Computed values

* [Ir(OH)6]³⁻(aq), six-coordinate octahedral, total spin 0: B3LYP-D4/C-PCM with 12 explicit outer waters mean bond length from Ir to hydroxide 2.083 Å, mean number of hydrogen bonds donated to the outer waters 5, mean number of hydrogen bonds accepted from the outer waters 12
* aqueous [Ir(OH)3(H2O)3]⁺, octahedral, doublet: B3LYP-D4/C-PCM with 12 explicit outer waters mean bond length from Ir to hydroxide 1.966 Å, mean bond length from Ir to water 2.068 Å, mean number of hydrogen bonds donated to the outer waters 7.7, mean number of hydrogen bonds accepted from the outer waters 4.7